DFT results

crystal	system	theory	remark	quadrupole coupling C_Q of ¹⁷O [MHz]
a-InGaZnO4 (cooling rate 270 K/ps)	O atom (bonded to 2 Ga and 1 Zn; 3.02 Å from the defect) at an O vacancy holding one H (charge +1; as H on metal; the missing O was bonded to 2 In and 2 Ga; nearest metals Ga at 1.8 Å, In at 2.1 Å, Ga at 2.3 Å, In at 2.5 Å and In at 3.6 Å)	LAK on r2SCAN geometries	such values missed their lab check; a learned potential made the glass	4.80